Ni(HSeO3)2·4H2O [C2/c, #15] | r2SCAN+U+rVV10 | m*_DOS (electrons): 9.8 m0 | effective density of states at the conduction band edge at room temperature: 7.6e+20 cm^-3 | energy distance to the next-lowest conduction band with the same spin orientation: 0.24 eV | hole effective mass mp*: 12 m0 | valence-band density-of-states effective mass: 8.2 m0 | VB effective density of states at room temperature: 5.9e+20 cm^-3
EuHf(PO4)2 [C2/m, #12] | r2SCAN | m*_DOS (electrons): 1.1 m0 | effective density of states at the conduction band edge at room temperature: 3e+19 cm^-3 | energy distance to the next-lowest conduction band with the same spin orientation: 0.49 eV | energy of the opposite-spin conduction band minimum above the CBM: 0.10 eV | valence-band density-of-states effective mass: 44 m0 | VB effective density of states at room temperature: 7.3e+21 cm^-3
C3H4N6O2 [P2_1/c, #14] | r2SCAN+rVV10 | m*_DOS (electrons): 32 m0 | effective density of states at the conduction band edge at room temperature: 4.5e+21 cm^-3 | gap to the next-higher conduction band: 0.00 eV | hole effective mass mp*: 5.7 m0 | valence-band density-of-states effective mass: 7.9 m0 | VB effective density of states at room temperature: 5.6e+20 cm^-3
Tl3Bi2NpSe6 [C2/m, #12] | r2SCAN+rVV10 | m*_DOS (electrons): 0.27 m0 | effective density of states at the conduction band edge at room temperature: 3.5e+18 cm^-3 | energy distance to the next-lowest conduction band with the same spin orientation: 0.74 eV | hole effective mass mp*: 4.7 m0 | valence-band density-of-states effective mass: 4.2 m0 | VB effective density of states at room temperature: 2.2e+20 cm^-3
RbIn2Sn2Cl7 [Imm2, #44] | r2SCAN+rVV10 | m*_DOS (electrons): 4.4 m0 | effective density of states at the conduction band edge at room temperature: 2.3e+20 cm^-3 | gap to the next-higher conduction band: 0.00 eV | hole effective mass mp*: 0.66 m0 | valence-band density-of-states effective mass: 1.8 m0 | VB effective density of states at room temperature: 5.9e+19 cm^-3
PtAsP [P213] | r2SCAN | m*_DOS (electrons): 0.65 m0 | effective density of states at the conduction band edge at room temperature: 1.3e+19 cm^-3 | gap to the next-higher conduction band: 0.00 eV | hole effective mass mp*: 0.23 m0 | valence-band density-of-states effective mass: 1.3 m0 | VB effective density of states at room temperature: 3.8e+19 cm^-3
CsV(C2O4)2·6H2O [C2/m, #12] | r2SCAN+U+rVV10 | m*_DOS (electrons): 17 m0 | effective density of states at the conduction band edge at room temperature: 1.7e+21 cm^-3 | energy distance to the next-lowest conduction band with the same spin orientation: 0.78 eV | energy of the opposite-spin conduction band minimum above the CBM: 0.85 eV | valence-band density-of-states effective mass: 18 m0 | VB effective density of states at room temperature: 1.9e+21 cm^-3
LaMnO4 [I4_1/amd, #141] | r2SCAN+U | m*_DOS (electrons): 8.6 m0 | effective density of states at the conduction band edge at room temperature: 6.4e+20 cm^-3 | energy distance to the next-lowest conduction band with the same spin orientation: 0.36 eV | hole effective mass mp*: 2.4 m0 | valence-band density-of-states effective mass: 5.4 m0 | VB effective density of states at room temperature: 3.2e+20 cm^-3
HfSe4Br2Cl4 [P-1, #2] | r2SCAN+rVV10 | m*_DOS (electrons): 4.6 m0 | effective density of states at the conduction band edge at room temperature: 2.5e+20 cm^-3 | gap to the next-higher conduction band: 1.06 eV | hole effective mass mp*: 3.5 m0 | valence-band density-of-states effective mass: 6.6 m0 | VB effective density of states at room temperature: 4.3e+20 cm^-3
Sr2Cu2HfS5 [C2/m] | r2SCAN | m*_DOS (electrons): 0.70 m0 | effective density of states at the conduction band edge at room temperature: 1.5e+19 cm^-3 | gap to the next-higher conduction band: 1.54 eV | hole effective mass mp*: 0.83 m0 | valence-band density-of-states effective mass: 0.95 m0 | VB effective density of states at room temperature: 2.3e+19 cm^-3
NaBaInS3 [Cmcm, #63] | r2SCAN+rVV10 | m*_DOS (electrons): 0.57 m0 | effective density of states at the conduction band edge at room temperature: 1.1e+19 cm^-3 | gap to the next-higher conduction band: 0.15 eV | hole effective mass mp*: 1.7 m0 | valence-band density-of-states effective mass: 3.4 m0 | VB effective density of states at room temperature: 1.6e+20 cm^-3
RbTl2MoBr8 [P2/m, #10] | r2SCAN+U+rVV10 | m*_DOS (electrons): 2.7 m0 | effective density of states at the conduction band edge at room temperature: 1.1e+20 cm^-3 | energy distance to the next-lowest conduction band with the same spin orientation: 0.00 eV | hole effective mass mp*: 1.1 m0 | valence-band density-of-states effective mass: 2.0 m0 | VB effective density of states at room temperature: 7.3e+19 cm^-3
K2MnSnTe4 [I-42m, #121] | r2SCAN+rVV10 | m*_DOS (electrons): 0.41 m0 | effective density of states at the conduction band edge at room temperature: 6.6e+18 cm^-3 | energy distance to the next-lowest conduction band with the same spin orientation: 0.53 eV | hole effective mass mp*: 1.3 m0 | valence-band density-of-states effective mass: 3.0 m0 | VB effective density of states at room temperature: 1.3e+20 cm^-3
C6H24Br2N4O2 [P2_1/c, #14] | r2SCAN+rVV10 | m*_DOS (electrons): 1.1 m0 | effective density of states at the conduction band edge at room temperature: 2.7e+19 cm^-3 | gap to the next-higher conduction band: 0.07 eV | hole effective mass mp*: 2.7 m0 | valence-band density-of-states effective mass: 2.8 m0 | VB effective density of states at room temperature: 1.2e+20 cm^-3
RbKPu2Cl8 [P2/m, #10] | r2SCAN+rVV10 | m*_DOS (electrons): 22 m0 | effective density of states at the conduction band edge at room temperature: 2.5e+21 cm^-3 | energy distance to the next-lowest conduction band with the same spin orientation: 0.19 eV | valence-band density-of-states effective mass: 30 m0 | VB effective density of states at room temperature: 4e+21 cm^-3 | energy offset ΔE to the next same-spin valence band: 0.10 eV
Na4MgNi4O10 [P1] | r2SCAN+U | m*_DOS (electrons): 1.9 m0 | effective density of states at the conduction band edge at room temperature: 6.7e+19 cm^-3 | energy distance to the next-lowest conduction band with the same spin orientation: 0.10 eV | energy of the opposite-spin conduction band minimum above the CBM: 0.29 eV | hole effective mass mp*: 10 m0 | valence-band density-of-states effective mass: 8.1 m0
NaNd(SO4)2 [P-1, #2] | r2SCAN | m*_DOS (electrons): 2.2 m0 | effective density of states at the conduction band edge at room temperature: 8.4e+19 cm^-3 | gap to the next-higher conduction band: 0.10 eV | hole effective mass mp*: 8.1 m0 | valence-band density-of-states effective mass: 8.1 m0 | VB effective density of states at room temperature: 5.7e+20 cm^-3
Li4Nb3V3Sb2O16 [Cm, #8] | r2SCAN+U | m*_DOS (electrons): 4.5 m0 | effective density of states at the conduction band edge at room temperature: 2.4e+20 cm^-3 | energy distance to the next-lowest conduction band with the same spin orientation: 0.06 eV | energy of the opposite-spin conduction band minimum above the CBM: 0.05 eV | hole effective mass mp*: 9.6 m0 | valence-band density-of-states effective mass: 12 m0
Nb3Ni5Sb5 [C2, #5] | r2SCAN | m*_DOS (electrons): 2.5 m0 | effective density of states at the conduction band edge at room temperature: 9.8e+19 cm^-3 | gap to the next-higher conduction band: 0.06 eV | hole effective mass mp*: 1.3 m0 | valence-band density-of-states effective mass: 2.4 m0 | VB effective density of states at room temperature: 9.3e+19 cm^-3
Bi2CuO3(SO4) [C2/c, #15] | r2SCAN | m*_DOS (electrons): 10 m0 | effective density of states at the conduction band edge at room temperature: 8.5e+20 cm^-3 | energy distance to the next-lowest conduction band with the same spin orientation: 0.00 eV | hole effective mass mp*: 47 m0 | valence-band density-of-states effective mass: 18 m0 | VB effective density of states at room temperature: 1.9e+21 cm^-3
C10H8CdN6Se2 [P2_1/c, #14] | r2SCAN+rVV10 | m*_DOS (electrons): 8.0 m0 | effective density of states at the conduction band edge at room temperature: 5.6e+20 cm^-3 | gap to the next-higher conduction band: 0.00 eV | hole effective mass mp*: 2.6 m0 | valence-band density-of-states effective mass: 2.4 m0 | VB effective density of states at room temperature: 9.5e+19 cm^-3
Am4OBr6 [P6_3mc, #186] | r2SCAN+rVV10 | m*_DOS (electrons): 0.17 m0 | effective density of states at the conduction band edge at room temperature: 1.8e+18 cm^-3 | energy distance to the next-lowest conduction band with the same spin orientation: 0.57 eV | energy of the opposite-spin conduction band minimum above the CBM: 0.62 eV | hole effective mass mp*: 19 m0 | valence-band density-of-states effective mass: 6.6 m0
Na4PbSi2Se6 [C2, #5] | r2SCAN+rVV10 | m*_DOS (electrons): 1.3 m0 | effective density of states at the conduction band edge at room temperature: 3.7e+19 cm^-3 | gap to the next-higher conduction band: 0.44 eV | hole effective mass mp*: 1.2 m0 | valence-band density-of-states effective mass: 2.6 m0 | VB effective density of states at room temperature: 1.1e+20 cm^-3
C2H3N5O2 [P2_1/c, #14] | r2SCAN+rVV10 | m*_DOS (electrons): 18 m0 | effective density of states at the conduction band edge at room temperature: 1.9e+21 cm^-3 | gap to the next-higher conduction band: 0.00 eV | hole effective mass mp*: 23 m0 | valence-band density-of-states effective mass: 18 m0 | VB effective density of states at room temperature: 1.9e+21 cm^-3
C12H10Cl2HgN4 [P-1] | r2SCAN+rVV10 | m*_DOS (electrons): 5.2 m0 | effective density of states at the conduction band edge at room temperature: 3e+20 cm^-3 | gap to the next-higher conduction band: 0.06 eV | hole effective mass mp*: 3.5 m0 | valence-band density-of-states effective mass: 6.1 m0 | VB effective density of states at room temperature: 3.7e+20 cm^-3
AgCd2AlS4 [I-42m, #121] | r2SCAN | m*_DOS (electrons): 0.21 m0 | effective density of states at the conduction band edge at room temperature: 2.4e+18 cm^-3 | gap to the next-higher conduction band: 1.66 eV | hole effective mass mp*: 2.2 m0 | valence-band density-of-states effective mass: 5.4 m0 | VB effective density of states at room temperature: 3.2e+20 cm^-3
CsKCu2I4 [I222] | r2SCAN+rVV10 | m*_DOS (electrons): 1.5 m0 | effective density of states at the conduction band edge at room temperature: 4.7e+19 cm^-3 | gap to the next-higher conduction band: 1.16 eV | hole effective mass mp*: 7.1 m0 | valence-band density-of-states effective mass: 5.8 m0 | VB effective density of states at room temperature: 3.5e+20 cm^-3
Ba2CrMoO6 [I4/mmm, #139] | r2SCAN+U | m*_DOS (electrons): 6.1 m0 | effective density of states at the conduction band edge at room temperature: 3.8e+20 cm^-3 | energy distance to the next-lowest conduction band with the same spin orientation: 0.00 eV | hole effective mass mp*: 1.9 m0 | valence-band density-of-states effective mass: 3.1 m0 | VB effective density of states at room temperature: 1.3e+20 cm^-3
Cs3OCl [Pnma, #62] | r2SCAN+rVV10 | m*_DOS (electrons): 0.38 m0 | effective density of states at the conduction band edge at room temperature: 5.9e+18 cm^-3 | gap to the next-higher conduction band: 0.19 eV | hole effective mass mp*: 10 m0 | valence-band density-of-states effective mass: 18 m0 | VB effective density of states at room temperature: 1.8e+21 cm^-3
RbNdO2 [R-3m, #166] | r2SCAN | m*_DOS (electrons): 1.4 m0 | effective density of states at the conduction band edge at room temperature: 4e+19 cm^-3 | gap to the next-higher conduction band: 2.22 eV | hole effective mass mp*: 2.7 m0 | valence-band density-of-states effective mass: 9.9 m0 | VB effective density of states at room temperature: 7.8e+20 cm^-3
La2ZnMnO6 [R-3, #148] | r2SCAN+U | m*_DOS (electrons): 2.9 m0 | effective density of states at the conduction band edge at room temperature: 1.2e+20 cm^-3 | energy distance to the next-lowest conduction band with the same spin orientation: 0.50 eV | hole effective mass mp*: 1.5 m0 | valence-band density-of-states effective mass: 7.7 m0 | VB effective density of states at room temperature: 5.3e+20 cm^-3
BaNi2V2O8 [R-3] | r2SCAN+U | m*_DOS (electrons): 13 m0 | effective density of states at the conduction band edge at room temperature: 1.2e+21 cm^-3 | energy distance to the next-lowest conduction band with the same spin orientation: 0.25 eV | hole effective mass mp*: 3.5 m0 | valence-band density-of-states effective mass: 8.6 m0 | VB effective density of states at room temperature: 6.3e+20 cm^-3